{"formula": "wurtzite AlN with Ca on 16.7% of the cation sites and Zr on 16.7% of the cation sites", "case": "(0001) film at -2% biaxial strain, one quasi-random Al32Ca8Zr8N48 cell", "xc": "r2SCAN+rVV10", "remark": "this method missed its lab check", "electromechanical coupling kt² [%]": 6.1}
{"formula": "wurtzite GaN with B on 2.08% of the cation sites", "case": "stress-free, one quasi-random Ga47BN48 cell", "xc": "HSE", "remark": "not checked against measurements", "electromechanical coupling kt² [%]": 1.5}
{"formula": "wurtzite GaN with Ca on 16.7% of the cation sites and Nb on 8.33% of the cation sites", "case": "stress-free, one quasi-random Ga36Ca8Nb4N48 cell", "xc": "r2SCAN+rVV10", "remark": "not checked against measurements", "electromechanical coupling kt² [%]": 3.9}
{"formula": "wurtzite-type AlN with yttrium substituted on 33.3% of the cation sites", "case": "(0001) film, in-plane biaxial strain +1%, a single quasi-random Al32Y16N48 configuration", "xc": "r2SCAN+rVV10", "remark": "this method missed its lab check", "electromechanical coupling kt² [%]": 15.5}
{"formula": "wurtzite AlN with La on 16.7% of the cation sites, with the dopants filling whole columns along c", "case": "stress-free, Al40La8N48 cell", "xc": "LDA", "remark": "the same calculation in r2SCAN+rVV10 missed its lab check", "electromechanical coupling kt² [%]": 2.7}
{"formula": "wurtzite-type GaN with scandium substituted on 8.33% of the cation sites", "case": "(0001) film, in-plane biaxial strain 0%, a single quasi-random Ga44Sc4N48 configuration", "xc": "r2SCAN+rVV10", "remark": "not checked against measurements", "electromechanical coupling kt² [%]": 2.7}
{"formula": "wurtzite AlN", "case": "(0001) film at +2% biaxial strain", "xc": "LDA", "remark": "the same calculation in r2SCAN+rVV10 missed its lab check", "electromechanical coupling kt² [%]": 13.6}
{"formula": "wurtzite-type ZnS with magnesium substituted on 8.33% of the cation sites", "case": "stress-free, Zn44Mg4S48 SQS supercell, one configuration", "xc": "GGA-PBEsol", "remark": "not checked against measurements", "electromechanical coupling kt² [%]": 0.4}
{"formula": "wurtzite-type AlN with yttrium substituted on 16.7% of the cation sites", "case": "(0001) film, in-plane biaxial strain -1%, a single quasi-random Al40Y8N48 configuration", "xc": "GGA-PBEsol", "remark": "the same calculation in r2SCAN+rVV10 missed its lab check", "electromechanical coupling kt² [%]": 8.7}
{"formula": "wurtzite GaN alloyed with Zn and Hf at 4.17% and 4.17% of the cation sites, respectively", "case": "stress-free, Ga44Zn2Hf2N48 SQS supercell, one configuration", "xc": "r²SCAN", "remark": "not checked against measurements", "electromechanical coupling kt² [%]": 1.8}
{"formula": "wurtzite AlN with Zn on 12.5% of the cation sites and Zr on 12.5% of the cation sites", "case": "stress-free, one quasi-random Al36Zn6Zr6N48 cell", "xc": "HSE", "remark": "the same calculation in r2SCAN+rVV10 missed its lab check", "electromechanical coupling kt² [%]": 12.3}
{"formula": "wurtzite Al0.67Sc0.33N alloyed with Ca and Hf at 8.33% and 8.33% of the cation sites, respectively", "case": "stress-free, Al24Sc16Hf4Ca4N48 SQS supercell, one configuration", "xc": "GGA-PBEsol", "remark": "the same calculation in r2SCAN+rVV10 missed its lab check; functionals disagree widely", "electromechanical coupling kt² [%]": 42.1}
{"formula": "wurtzite-type AlN with lanthanum substituted on 8.33% of the cation sites", "case": "(0001) film, in-plane biaxial strain +2%, a single quasi-random Al44La4N48 configuration", "xc": "GGA-PBEsol", "remark": "the same calculation in r2SCAN+rVV10 missed its lab check", "electromechanical coupling kt² [%]": 12.4}
{"formula": "wurtzite-type Al0.83Sc0.17N with gallium substituted on 33.3% of the cation sites", "case": "stress-free, Al24Ga16Sc8N48 SQS supercell, one configuration", "xc": "LDA", "remark": "the same calculation in r2SCAN+rVV10 missed its lab check", "electromechanical coupling kt² [%]": 8.5}
{"formula": "wurtzite ZnO alloyed with Na and Al at 4.17% and 4.17% of the cation sites, respectively", "case": "stress-free, Zn44Na2Al2O48 SQS supercell, one configuration", "xc": "HSE", "remark": "not checked against measurements", "electromechanical coupling kt² [%]": 7.2}
{"formula": "wurtzite AlN with Sc on 25% of the cation sites", "case": "stress-free, one quasi-random Al36Sc12N48 cell", "xc": "LDA", "remark": "the same calculation in r2SCAN+rVV10 missed its lab check", "electromechanical coupling kt² [%]": 19.5}
{"formula": "wurtzite AlN alloyed with B and La at 12.5% and 12.5% of the cation sites, respectively", "case": "stress-free, Al36B6La6N48 SQS supercell, one configuration", "xc": "r2SCAN+rVV10", "remark": "this method missed its lab check", "electromechanical coupling kt² [%]": 7.2}
{"formula": "wurtzite AlN with Zn on 8.33% of the cation sites and Ti on 8.33% of the cation sites", "case": "stress-free, one quasi-random Al40Zn4Ti4N48 cell", "xc": "r2SCAN+rVV10", "remark": "this method missed its lab check", "electromechanical coupling kt² [%]": 8.2}
{"formula": "wurtzite AlN alloyed with Zn and Ta at 4.17% and 2.08% of the cation sites, respectively", "case": "stress-free, Al45Zn2TaN48 SQS supercell, one configuration", "xc": "GGA-PBEsol", "remark": "the same calculation in r2SCAN+rVV10 missed its lab check", "electromechanical coupling kt² [%]": 8.0}
{"formula": "wurtzite-type GaN with indium substituted on 33.3% of the cation sites", "case": "stress-free, Ga32In16N48 SQS supercell, one configuration", "xc": "r2SCAN+rVV10", "remark": "not checked against measurements", "electromechanical coupling kt² [%]": 2.7}
{"formula": "wurtzite-type AlN with scandium substituted on 4.17% of the cation sites", "case": "stress-free, Al46Sc2N48 SQS supercell, one configuration", "xc": "GGA-PBEsol", "remark": "the same calculation in r2SCAN+rVV10 missed its lab check", "electromechanical coupling kt² [%]": 8.7}
{"formula": "wurtzite-type AlN with indium substituted on 25% of the cation sites", "case": "stress-free, Al36In12N48 SQS supercell, one configuration", "xc": "LDA", "remark": "the same calculation in r2SCAN+rVV10 missed its lab check", "electromechanical coupling kt² [%]": 6.0}
{"formula": "wurtzite AlN alloyed with Zn and Zr at 16.7% and 16.7% of the cation sites, respectively", "case": "(0001) film, in-plane biaxial strain +1%, a single quasi-random Al32Zn8Zr8N48 configuration", "xc": "LDA", "remark": "the same calculation in r2SCAN+rVV10 missed its lab check", "electromechanical coupling kt² [%]": 18.4}
{"formula": "wurtzite Al0.67Sc0.33N alloyed with Zn and Hf at 2.08% and 2.08% of the cation sites, respectively", "case": "stress-free, Al30Sc16HfZnN48 SQS supercell, one configuration", "xc": "HSE", "remark": "the same calculation in r2SCAN+rVV10 missed its lab check", "electromechanical coupling kt² [%]": 22.5}